Computed values

the O-site N dopant in amorphous InGaZnO (In/Ga/Zn = 2/1/1) (at an O site with original bond lengths of 1.83 and 1.84 Å (Ga–O) and 2.03 Å (Zn–O), EF at the CBM, relative to ½N2 and ½O2) was studied in HSE06 hybrid DFT (remark: a learned potential made the glass; not checked against measurements, and a related check on crystals missed; a single hole may be bound too weakly; one site in one model), where its energy required to form the defect in charge state 0 equals 4.78 eV. Within scalar-relativistic ωB97M-V, the vanadium–tungsten neutral-atom pair in isolation (lowest state found, E(AB) − E(A) − E(B)) (remark: not checked against measurements; lacks spin-orbit coupling, which matters here) is found to have a pair potential V(r) at r = 1 Å of 121.6 eV, a pair potential V(r) at r = 1.1 Å of 70.37 eV, a pair potential V(r) at r = 1.2 Å of 39.64 eV, a pair potential V(r) at r = 1.3 Å of 21.15 eV, a pair potential V(r) at r = 1.4 Å of 10.32 eV and a pair potential V(r) at r = 1.5 Å of 4.358 eV. Al0.75Sc0.25N (wurtzite), Mg content 8.33% and Si content 8.33% of cation sites (zero external stress, random alloy modelled by one Al28Sc12Si4Mg4N48 SQS) was studied in DFT-LDA, where its static relative permittivity εr normal to c at constant strain equals 9.60 and its c-axis static dielectric constant, strain-clamped equals 13.26. Within HSE06 hybrid DFT, O incorporated on the As sublattice (O_As) in zinc-blende GaAs (charge 0, spin 1/2, about C3v symmetry, nucleus: Ga with 4 As at 2.45 to 2.46 Å, 4.05 Å from the atom with the most spin, mean of 3 alike) (remark: this charge is never the stable one; the isotropic part lacks core polarization) is found to have a gallium-69 hyperfine parameter along the principal axis of weakest coupling of 118 MHz, an intermediate-magnitude principal value of the ⁶⁹Ga hyperfine tensor of 120 MHz and a gallium-69 hyperfine parameter along the principal axis of strongest coupling of 136 MHz.